Calculated properties

r²SCAN + SOC gives electrons in C₆H₆AgClN₄O₄ (P1̄, No. 2) a maximum power factor divided by relaxation time at 300 K of 12 ×10¹⁰ W/(m K² s), a maximum power factor divided by relaxation time at 600 K of 18 ×10¹⁰ W/(m K² s) and a maximum power factor divided by relaxation time at 900 K of 19 ×10¹⁰ W/(m K² s).
DFT (r2SCAN) gives Gd₂SiO₅ (P2₁/c, No. 14) (300 K) a median mean free path of heat-carrying phonons of 11 nm, a median group velocity v_g of the heat carriers of 2.7 km/s and a κ-weighted median phonon relaxation time of 3.9 ps.